Computed values

Within r2SCAN+D3(BJ), PbCaO2 (P-6m2) is found to have an electron effective mass m* of 0.98 m0.
Within PBEsol+D3(BJ), a 2D form of InS is found to have an electron effective mass m* of 0.24 m0.